Calculations on the Ta_V defect (9-fold site) in tetragonal AlV₃ (space group P4/mmm) (16.7% Ta) with AM05 yield a density of states within about 0.4 eV of the Fermi energy of 0.858 states/eV per atom.

Calculations on triclinic Pt₅B₂ (space group P-1) with GGA-PBEsol yield a density of states within about 0.4 eV of the Fermi energy of 0.383 states/eV per atom.

Calculations on Bi substituting for Sn (site 7 of 8) in Sn8Ge3Si5 (space group Pm) (1 in 16) with GGA-PBEsol yield a density of states within about 0.4 eV of the Fermi energy of 0.183 states/eV per atom.

With HISS, we obtain for Si substituting for Ge (4-fold site) in LiLaGe2 (space group Pnma) (1 in 16) a density of states within about 0.4 eV of the Fermi energy of 0.196 states/eV per atom.

With LDA, we obtain for trigonal Ge₃Si₂C (space group P3m1) a density of states within about 0.4 eV of the Fermi energy of 0.123 states/eV per atom.

Calculations on a neutral Ge vacancy (5-fold site) in Ca2PdCu4Ge3 (space group P-4m2) (30-atom cell) with mBEEF yield a density of states within about 0.4 eV of the Fermi energy of 0.400 states/eV per atom.

Calculations on cubic RhIrY₂ (space group Fm-3m) with optPBE-vdW yield a density of states within about 0.4 eV of the Fermi energy of 0.417 states/eV per atom.

With SOGGA, we obtain for the v_Ga⁰ defect (8-fold site) in monoclinic Ga₉Cu₂Ca₃ (space group C2/m) (28-atom cell) a density of states within about 0.4 eV of the Fermi energy of 0.331 states/eV per atom.

Calculations on tetragonal Al₃Au₄ (space group I4/mmm) with GGA-PBEsol yield a density of states within about 0.4 eV of the Fermi energy of 0.190 states/eV per atom.

With OFR2, we obtain for the v_Se⁰ defect (site 7 of 8) in trigonal Ta₂SnPtSe₈ (space group P3m1) (36-atom cell) a density of states within about 0.4 eV of the Fermi energy of 0.313 states/eV per atom.

With r²SCAN+D3(BJ), we obtain for Sr3Ti2AlO9 (space group P-3m1) a density of states within about 0.4 eV of the Fermi energy of 0.368 states/eV per atom.

Calculations on the v_Sn⁰ defect in hexagonal Sn₂MnHf₆ (space group P-62m) (27-atom cell) with r²SCAN+rVV10+SOC yield a density of states within about 0.4 eV of the Fermi energy of 0.902 states/eV per atom.

Calculations on the Pd_Rh defect (site 1 of 3) in tetragonal AgRh₄Sr₂Sb₃ (space group P-4m2) (1 in 16) with GGA-PBEsol yield a density of states within about 0.4 eV of the Fermi energy of 0.636 states/eV per atom.

With AM05, we obtain for the W_Mn⁰ defect (8-fold site) in tetragonal Mn₃WTi₂ (space group P4/mmm) (24-atom cell) a density of states within about 0.4 eV of the Fermi energy of 0.714 states/eV per atom, an electron spin polarization in an energy window around EF of -12.41 %, a total spin magnetic moment of the cell of 2.184 μ_B and a highest spin magnetic moment among all atomic sites of 0.736 μ_B.

With r²SCAN+rVV10, we obtain for the Bi_Si defect (site 4 of 4) in tetragonal Si₇C₅Ge₂ (space group I-4m2) (14.3% Bi) (remark: doubtful) a density of states within about 0.4 eV of the Fermi energy of 0.243 states/eV per atom.

With GGA-PBEsol, we obtain for the Zn_Pd defect (site 1 of 3) in orthorhombic Ni₂Pd₄Ge₂Si (space group Amm2) (1 in 16) a density of states within about 0.4 eV of the Fermi energy of 0.218 states/eV per atom.

Calculations on the Sn_Fe defect in L12 PtFe₃ (space group Pm-3m) (1 in 24) with HSE (remark: doubtful: the cells may differ in a second way, such as a distortion that only some of them made, so their differences needn't come from the stated change) yield a density of states within about 0.4 eV of the Fermi energy of 0.372 states/eV per atom, an electron spin polarization in an energy window around EF of -42.78 %, a total spin magnetic moment of the cell of 74.29 μ_B and a highest spin magnetic moment among all atomic sites of 3.469 μ_B.

Calculations on the Nb_Ti defect in monoclinic ordered Hf₀.₆Ti₀.₄C (space group C2/m) (1 in 6) with HSE yield a density of states within about 0.4 eV of the Fermi energy of 0.114 states/eV per atom.

With HISS, we obtain for the Oᵢ⁰ defect in tetragonal Pt₃Cr (space group I4/mmm) (32-atom cell) a density of states within about 0.4 eV of the Fermi energy of 0.523 states/eV per atom, an electron spin polarization in an energy window around EF of -0.06 %, a total spin magnetic moment of the cell of 0.650 μ_B and a highest spin magnetic moment among all atomic sites of 3.420 μ_B.

Calculations on the v_Pt⁰ defect (site 1 of 4) in triclinic ordered PtS₀.₂₅Se₁.₂₅Te₀.₅ (space group P1) (24-atom cell) with HSE yield a density of states within about 0.4 eV of the Fermi energy of 0.159 states/eV per atom.

With r²SCAN+SOC, we obtain for the Bi_As defect (9-fold site) in hexagonal Rh₆SrAs₄ (space group P-6m2) (1 in 12) a density of states within about 0.4 eV of the Fermi energy of 0.474 states/eV per atom.

Calculations on orthorhombic Pt₂Ni₃U (space group Imm2) with r²SCAN yield a density of states within about 0.4 eV of the Fermi energy of 1.277 states/eV per atom, a Hill shear modulus of 81.88 GPa, a VRH Young's modulus of 218.2 GPa, a highest zone-center phonon frequency of the computed cell of 357.8 cm-1, a Poisson's ratio (Voigt–Reuss–Hill average) of 0.333 and a polycrystalline longitudinal sound velocity of 4.648 km s⁻¹.

Calculations on the Zn_Ga defect in tetragonal GaAgBaGe₂ (space group I-4m2) (1 in 5) with BEEF-vdW yield a density of states within about 0.4 eV of the Fermi energy of 0.317 states/eV per atom.

Calculations on a neutral Ni-on-Ag antisite in NiAgS4 (space group P2/c) (24-atom cell) with r²SCAN+rVV10 yield a density of states within about 0.4 eV of the Fermi energy of 0.482 states/eV per atom.

With GGA-PBEsol, we obtain for V substituting for Ti in Ti2NbAl9 (space group I4/mmm) (1 in 8) (remark: doubtful: it relaxed to a cell whose proportions differ from the given one's by over 8%) a density of states within about 0.4 eV of the Fermi energy of 0.350 states/eV per atom.

With GGA-PBEsol, we obtain for the Ti_Ta defect in tetragonal Al₆VTa (space group P4/mmm) (1 in 4) a density of states within about 0.4 eV of the Fermi energy of 0.284 states/eV per atom.

Calculations on the Au_Ge⁰ defect (site 2 of 3) in tetragonal AuIr₃Ca₂Ge₄ (space group P-4m2) (30-atom cell) with HSE (remark: doubtful: the average over energy may be far from the value at the Fermi level itself, and can even change the other way) yield a density of states within about 0.4 eV of the Fermi energy of 0.471 states/eV per atom.

With r²SCAN, we obtain for the Zr_Mo defect in tetragonal vanadyl molybdate (space group P4/n) (1 in 4) a density of states within about 0.4 eV of the Fermi energy of 0.159 states/eV per atom, an electron spin polarization in an energy window around EF of 67.99 %, a total spin magnetic moment of the cell of 1.995 μ_B and a highest spin magnetic moment among all atomic sites of 0.439 μ_B.

With r²SCAN+rVV10, we obtain for the Zn_Ni defect in orthorhombic Sn₂CuNiPd₄ (space group Pmmm) (1 in 4) a density of states within about 0.4 eV of the Fermi energy of 0.425 states/eV per atom.

Calculations on trigonal VWTa₂S₈ (space group P3m1) with r²SCAN+D3(BJ) yield a density of states within about 0.4 eV of the Fermi energy of 0.309 states/eV per atom, an electron spin polarization in an energy window around EF of -25.95 % and a highest spin magnetic moment among all atomic sites of 1.006 μ_B.

With HSE, we obtain for the Ni_Zn⁰ defect in tetragonal ZnNiFe₂N (space group P4/mmm) (30-atom cell) a density of states within about 0.4 eV of the Fermi energy of 0.203 states/eV per atom, an electron spin polarization in an energy window around EF of -34.11 %, a total spin magnetic moment of the cell of 32.89 μ_B and a highest spin magnetic moment among all atomic sites of 2.813 μ_B.

Calculations on trigonal Cu₄Ba₃P₄ (space group P-3m1) with LDA yield a density of states within about 0.4 eV of the Fermi energy of 0.437 states/eV per atom.